Calculated properties

ZnIn2SiO6 (R-3) by GGA-PBE → density 6.430 g/cm³, mean distance to the nearest neighbour 1.912 Å, lattice constant a 5.335 Å, lattice constant c 13.17 Å, mean distance from the Si site to its 6 nearest neighbours 1.823 Å
Lu₂PCl₂Br (P2/m) by PBE+D3(BJ) → density 4.865 g/cm³, mean distance to the nearest neighbour 2.583 Å, lattice constant a 6.040 Å, lattice constant b 4.373 Å, lattice constant c 13.76 Å, β of the conventional cell 92.93 °